crystal & space group & functional & result \\
\hline
Mn₂Ba₂F₁₁ & P3₂ & r²SCAN+U & stiffness coefficient c15 -1.0 GPa \\
SnAlAgSc & Pmmm & r2SCAN meta-GGA & elastic shear modulus 47.3 GPa; Young's modulus E 120 GPa; Poisson's ratio (μ) 0.27; crystal density 6.39 g/cc; bulk modulus under hydrostatic loading 85.9 GPa; universal anisotropy 0.10 \\
CuAlCl4 & Pna21 & r²SCAN+rVV10 & minimum aluminum–chlorine bond distance d_min 2.15 Å; minimum copper–chlorine bond distance d_min 2.29 Å \\
PtHfSi & F4̄3m & r2SCAN meta-GGA & E_form -1.1 eV atom⁻¹ \\
Cd₄CoPo₅ & I4̄ & r²SCAN+rVV10 & electron effective mass for density of states calculations 0.074 m0; CB effective density of states at room temperature 5e+17 cm^-3; E(next same-spin CB) − E(lowest CB) 0.90 eV; hole mass 1.2 m0; hole density-of-states effective mass 5.4 m0; NV (300 K) 3.1e+20 cm^-3 \\
InPtPd₆ & C2/m & r2SCAN meta-GGA & density of states at the Fermi level 0.98 per eV per atom \\
SnGa₃In₃ & P6₃/m & r2SCAN meta-GGA & mean atoms-in-molecules (AIM) charge on In 0.13 e; mean atoms-in-molecules (AIM) charge on Ga -0.09 e; mean atoms-in-molecules (AIM) charge on Sn -0.12 e \\
IrRuW₂ & Pmma & r2SCAN meta-GGA & interband contribution to ε2 at 3 eV 24; interband contribution to ε2 at 5 eV 16 \\
Ga₉Pd₂Yb₃ & Immm & r2SCAN meta-GGA & B0 88 GPa \\
CuLi₂P & P6₃/mmc & HSE06 hybrid DFT & calculated band gap 0.0 eV \\
MnCu₂GeTe₂S₂ & C2 & r2SCAN meta-GGA & electron effective mass in a direction tilted 10 degrees from the a axis 0.26 m0; electron effective mass along the b axis 0.30 m0; conduction-band effective mass at 10° from the normal to the (001) plane 0.52 m0 \\
Ba2ScMg2Bi4 & C2/m & r²SCAN+rVV10 & elastic shear modulus 21.2 GPa; Young's modulus E 53.6 GPa; Poisson's ratio (μ) 0.27; crystal density 6.86 g/cc; bulk modulus under hydrostatic loading 37.6 GPa; universal anisotropy 0.96 \\